{"compound": "SnSi₂O₆", "space_group": "C2", "method": "GGA-PBE", "mean distance from the Sn site to its 4 nearest neighbours [Å]": 1.947}
{"compound": "Mg₂SnSiO₆", "space_group": "Cc", "method": "GGA-PBEsol", "mean distance from the Sn site to its 4 nearest neighbours [Å]": 1.958}
{"compound": "ordered Sn₀.₂₅Si₀.₇₅O₂", "space_group": "C2", "method": "GGA-PBEsol", "mean distance from the Sn site to its 4 nearest neighbours [Å]": 1.944}
{"compound": "SnPbTi₂O₆", "space_group": "P4mm", "method": "GGA-PBE", "remark": "doubtful", "mean distance from the Sn site to its 4 nearest neighbours [Å]": 2.345}
{"compound": "SnSi3", "space_group": "C2", "method": "GGA-PBE", "mean distance from the Sn site to its 4 nearest neighbours [Å]": 2.659}
{"compound": "ordered Sn₀.₅Si₀.₅O₂", "space_group": "C2", "method": "GGA-PBEsol", "mean distance from the Sn site to its 4 nearest neighbours [Å]": 1.940}
{"compound": "MgSn2ZnO4", "space_group": "Pm", "method": "GGA-PBEsol", "mean distance from the Sn site to its 4 nearest neighbours [Å]": 2.401}
{"compound": "Ge₅Sn₇", "space_group": "Cm", "method": "GGA-PBEsol", "mean distance from the Sn site to its 4 nearest neighbours [Å]": 2.720}
{"compound": "SnO₂", "space_group": "C2/c", "method": "GGA-PBEsol", "mean distance from the Sn site to its 4 nearest neighbours [Å]": 1.998}
{"compound": "ordered Sn₀.₂Si₀.₈", "space_group": "C2", "method": "GGA-PBEsol", "mean distance from the Sn site to its 4 nearest neighbours [Å]": 2.577}
{"compound": "ordered Sn₀.₁₂₅Si₀.₈₇₅", "space_group": "Cm", "method": "GGA-PBEsol", "mean distance from the Sn site to its 4 nearest neighbours [Å]": 2.524}
{"compound": "GeSn₂N₄", "space_group": "P2₁/m", "method": "LDA", "mean distance from the Sn site to its 4 nearest neighbours [Å]": 2.004}
{"compound": "Ge₁₁Sn", "space_group": "Cm", "method": "r²SCAN", "mean distance from the Sn site to its 4 nearest neighbours [Å]": 2.594}
{"compound": "Ta₂SnS₆", "space_group": "C2/m", "method": "PBE+D3(BJ)", "mean distance from the Sn site to its 4 nearest neighbours [Å]": 2.737}
{"compound": "MgHg₃Sn₂Se₈", "space_group": "C2", "method": "GGA-PBE", "mean distance from the Sn site to its 4 nearest neighbours [Å]": 2.588}
{"compound": "CdSn₃O₄", "space_group": "Cm", "method": "GGA-PBE", "mean distance from the Sn site to its 4 nearest neighbours [Å]": 2.404}
{"compound": "SnCO₄", "space_group": "C2", "method": "GGA-PBE", "mean distance from the Sn site to its 4 nearest neighbours [Å]": 2.015}
{"compound": "Sn2CdZnO4", "space_group": "Pm", "method": "GGA-PBE", "mean distance from the Sn site to its 4 nearest neighbours [Å]": 2.287}
{"compound": "Sn2ZnS2Se", "space_group": "Cm", "method": "LDA", "mean distance from the Sn site to its 4 nearest neighbours [Å]": 2.817}
{"compound": "ordered Ge₀.₈₇₅Sn₀.₁₂₅", "space_group": "Cm", "method": "GGA-PBEsol", "mean distance from the Sn site to its 4 nearest neighbours [Å]": 2.589}
{"compound": "Ge₂SnN₄", "space_group": "Pm", "method": "GGA-PBEsol", "mean distance from the Sn site to its 4 nearest neighbours [Å]": 2.007}
{"compound": "ordered SnS₀.₅Se₁.₅", "space_group": "C2", "method": "GGA-PBEsol", "mean distance from the Sn site to its 4 nearest neighbours [Å]": 2.517}
{"compound": "MgAl₄SnN₆", "space_group": "Cm", "method": "GGA-PBEsol", "mean distance from the Sn site to its 4 nearest neighbours [Å]": 2.077}